Simulation summary

the reaction N2H4* + Cl* → NH2NH* + HCl* on Mo(321) / RPBE//rev-vdW-DF2 (remark: only an estimate, as no saddle converged) / activation energy relative to the separately adsorbed reactants: 1.83 eV
reaction N2H4* + O* → NH2NH* + OH* on the Ru(10-11) surface / RPBE//rev-vdW-DF2 (remark: the barrier may be too low, as DFT didn't follow the whole path) / activation energy relative to the separately adsorbed reactants: 0.67 eV